Computed values

When orthorhombic WSiO5 (Pnma) is calculated with r²SCAN (remark: without LO-TO splitting), the highest zone-center phonon frequency is 1173 cm⁻¹.
We ran HSE06 on rhombohedral AgPa3N4S2 (R3m) (remark: without LO-TO splitting) and found that its highest zone-center phonon frequency is 725 cm⁻¹.
When BaSrGaNbO6 (F-43m) is calculated with PBE0 (remark: without LO-TO splitting), the highest zone-center phonon frequency is 827 cm⁻¹.
We ran HSEsol on BaY2S4 (Pnma) (remark: without LO-TO splitting) and found that its highest zone-center phonon frequency is 339 cm⁻¹.